DFT results

compound  system  method  remark  energy change on moving the solute from a substitutional site in bulk RuAl to the segregation site [eV]
Ta on the Ru site at the coincidence interface between RuAl(110) and O-terminated α-quartz SiO2(0001)  substitutional at the most loosely packed Ru site, 1.26 nm² per solute, 10:6 supercell matching, rotation 0°, in-plane strain in SiO2 of 1.1% and -1%  r2SCAN meta-GGA  not checked against measurements; an idealized interface, with no sites tried inside the SiO2; the partner has distorted; may not be fully relaxed; the host has moments that may be an artifact; the interface was relaxed in a higher electronic state  -1.06